Q: What does mBEEF give for Br6CdSn2 [P-31m, #162]?
A: The me* is 0.55 m_e.

Task: estimate the r2SCAN+rVV10 result for Ge3Si2C3 [P-6m2].
Answer: a 3.417 angstrom, lattice constant c 14.23 angstrom, D_calc 3.577 g/cm^3 and average nearest-neighbour interatomic distance 1.973 angstrom

Q: What does MACE-MPA-0 (machine-learned potential) give for Ca2O6ScTa [P4/mmm, #123] (remark: without LO-TO splitting)?
A: The ω_max(Γ) is 820 cm-1.

Task: estimate the MVS result for Ag3Cu4 [I4/mmm, #139] (-2% biaxial strain in the (001) plane).
Answer: DOS within ~0.2 eV of EF 0.282 states/eV per atom

Task: estimate the DFT (LDA) result for Mo2O6TiV [R3, #146] (remark: doubtful).
Answer: DOS within ~0.2 eV of EF 0.589 states/eV per atom, spin polarization near EF -32.24 % and largest atomic spin magnetic moment 1.007 μB

Q: What does DFT-r2SCAN give for C7Ge4Sn [P3m1, #156]?
A: The atomic volume is 11.7 Å^3/atom.

Task: estimate the HISS result for Ba4Pt [Pm-3m, #221] (+1.5% biaxial strain in the (001) plane).
Answer: DOS within ~0.2 eV of EF 0.743 states/eV per atom, total energy per atom referenced to zero strain 2.250 meV per atom and direction-averaged in-plane stress σip (positive for tension) 0.472 GPa

Task: estimate the DFT-PBEsol result for Cd2SSe2Zn [Cmc21, #36].
Answer: atomic volume 24.9 Å^3/atom

Task: estimate the DFT-HSE06 result for LaPtAu2 [C2/c].
Answer: DOS within ~0.2 eV of EF 0.305 states/eV per atom

Q: What does MS0 give for Al2BGaN4 [P2/m, #10]?
A: The me* is 0.43 m_e.

Task: estimate the AM05 result for Cd5HgS4Te2 [P3m1, #156].
Answer: theoretical Eg 0.00 eV

Task: estimate the DFT-PBEsol result for As2CuZr2 [P63/mmc, #194].
Answer: heat of formation -0.87 eV/atom